With PBEsol+U, we obtain for a neutral calcium self-interstitial (Ca<sub>i</sub>) in trigonal CaInVF<sub>6</sub> (space group #149) (27-atom supercell) a total spin moment per cell of 8 Bohr magnetons and a largest local magnetic moment (spin contribution) of 2.658 Bohr magnetons.

With LDA (VWN), we obtain for the (010) surface of TaWMo2 (space group Immm) (9.0 Å film) (remark: doubtful: it includes the strain energy of another functional's geometry) a γ<sub>surf</sub> of 3.26 J m-2.

Calculations on the orthorhombic Mg<sub>2</sub>MnGaN<sub>4</sub> (110) surface (space group #31) (film 8.5 angstroms in thickness) with HISS yield an IP of 5.32 eV.

Calculations on the neutral nickel vacancy (V<sub>Ni</sub>) (next to 8 Al and 4 Ni) in triclinic TiPtNi<sub>3</sub>Al<sub>5</sub> (space group #1) (vs. pure elements, 30 atoms/cell) with PET-OMat-S (machine-learned potential) yield a formation enthalpy of 1.22 eV.

Calculations on the (10-10) surface of BaCu2Al (space group P63/mmc) (7.4 Å film) with r2SCAN yield a WF of 3.00 eV.

With r2SCAN+rVV10, we obtain for the (100) surface of La2Ir2Ni (space group Immm) (6.4 Å film) a WF of 3.04 eV.

Calculations on monoclinic Ga<sub>6</sub>NP<sub>3</sub>As<sub>2</sub> (space group #6) with PET-MAD-S 1.6 (machine-learned potential) yield a Debye characteristic temperature from elastic data of 396.5 K.

With PBEsol, we obtain for an iodine-for-sulfur substitution (I<sub>S</sub>) (next to 2 Mo and 1 V) in a sheet of MoVS<sub>4</sub> (1 out of 24) a near-Fermi-level density of states (DOS, window half-width ≈ 0.4 eV) of 0.483 states/eV per atom.